Computed values

compound; symmetry; observed; functional; formation energy from the elements [eV/atom]
Y4Ba3O9; R3; -; HSE; -3.29
SnPdCs; Pnma; -; r2SCAN+rVV10; -0.44
chalcopyrite CaGeN2; -; -; r²SCAN; -0.76
Co6Pa2C; Fm-3m; -; revTPSS; -0.32
Co4Ga3Ge; R3; -; r²SCAN; -0.12
ilmenite-type magnesium metagermanate; R-3; MgGeO3 (phase not stated): formation enthalpy = -1208.3 kJ/mol (298 K); r2SCAN+rVV10; -2.41
Zr3ZnO; Cmcm; -; r2SCAN+rVV10; -1.36
AlCaGe2; P-3m1; -; r²SCAN; -0.50